[PBEsol on r2SCAN geometries] Hf (hafnium metal) (P63/mmc), substitutional Pd (remark: not checked against measurements): solution energy (against bulk Pd) = -0.60 eV
[r2SCAN+rVV10//rev-vdW-DF2] reaction Al(EtCp)Cl2* → Al(EtCp)Cl* + Cl* on Al/Ru-terminated RuAl(110) (remark: the same calculation in rev-vdW-DF2 missed its lab check; an adsorbate's ring lies on the surface, and has nearly left its metal; the slab's lower magnetic state isn't used): activation barrier from the adsorbed reactant = 0.46 eV
[r2SCAN+rVV10] rock salt-type GaN:Be,Si (25% Be, 25% Si, relative to all cations), cell and ions relaxed to zero stress, single Ga24Be12Si12N48 SQS cell (remark: the same calculation in HSE06 missed its lab check): calculated band gap (counting any defect levels) = 2.48 eV
[rev-vdW-DF2] antiparallel bilayer of GaSe-type AlSe on ZrS2 sliding from AbC AccA to AbC BaaB stacking, stacking listed bottom to top, anions in uppercase, layers strained to a common in-plane lattice constant (remark: not checked against measurements): lattice constant = 3.707 Å, change in the electrostatic potential step (vacuum above minus below) = -64.6 mV, switchable 2D polarization (half the magnitude of the change in the vertical dipole per area) = 0.286 pC/m
[r2SCAN meta-GGA] amorphous In-Ga oxide (In:Ga = 1:5), Ga atom (bonded to 4 O; 3.95 Å from the defect) at an O vacancy (charge +2; the missing O was bonded to 1 In and 2 Ga; nearest metals Ga at 1.7 Å, Ga at 2.3 Å, In at 2.5 Å, Ga at 3.0 Å and Ga at 3.2 Å) (remark: such values missed their lab check; a learned potential made the glass): quadrupole coupling C_Q of ⁷¹Ga = 9.3 MHz, field-gradient asymmetry η = 0.78
[RPBE//rev-vdW-DF2] Ni(acac)2 adsorbed on Al-terminated NiAl(100), acac: acetylacetonate (remark: the same calculation in rev-vdW-DF2 missed its lab check): adsorption energy (negative if bound) = -3.77 eV, formation energy (against Ni(s), CH4(g), H2O(g) and H2(g)) = 9.09 eV
[DFT (PBEsol)] Si2N2O (disilicon dinitride oxide) (Cmc21), C at an interstitial site, in the lowest-energy configuration along its migration path (remark: a rival form or path lies close; not checked against measurements): lowest principal value of the elastic dipole (positive if it expands the crystal) (charge -2, Fermi level at the valence band top) = 4.7 eV, middle principal value of the elastic dipole (positive if it expands the crystal) (charge -2, Fermi level at the valence band top) = 12.4 eV, highest principal value of the elastic dipole (positive if it expands the crystal) (charge -2, Fermi level at the valence band top) = 15.9 eV
[HSE06 hybrid DFT] V_O with 2 N substituting for 2 adjacent O, near the amorphous SiO2/amorphous InGaZnO4 interface, in the amorphous InGaZnO4, 2.2 Å away from interface 1 (remark: one site in one model; a lower structure may be missing; not checked against measurements): passivation reaction energy (negative if exothermic) exchanging atoms with N2 molecules and O2 molecules (Fermi level at mid-gap of amorphous InGaZnO4) = 9.28 eV